DFT results

r2SCAN gives the (100) surface of Cs3H2F (I4/mmm) (4.3 Å film) a specific surface energy of 0.20 J m-2.

EAM (force field) gives the (110) TiTaMo2 surface (#99) (6.7 Å film) a specific surface energy of 1.93 J m-2.

SevenNet-0 (machine-learned potential) predicts that the (100) YNbAsO surface (#129) (9.8 Å film) has a specific surface energy of 1.06 J m-2.

PBEsol predicts that the (010) surface of Ca3Mg2In3 (Immm) (7.4 Å film) has a specific surface energy of 0.69 J m-2.

r2SCAN+rVV10+SOC predicts that the (100) PbSn2Te3 surface (#71) (4.5 Å film) (remark: doubtful: it includes the strain energy of another functional's geometry) has a specific surface energy of 0.29 J m-2.

r2SCAN gives the (0001) CaPd3Au2 surface (#166) (14.0 Å film) a specific surface energy of 1.10 J m-2.

HSE06 predicts that the (001) Ta5NbW6 surface (#71) (20.4 Å film) (remark: doubtful: it includes the strain energy of another functional's geometry) has a specific surface energy of 3.21 J m-2.

BEEF-vdW predicts that the (100) LaRhNiAl2 surface (#129) (6.4 Å film) (remark: doubtful: it includes the strain energy of another functional's geometry) has a specific surface energy of 1.42 J m-2.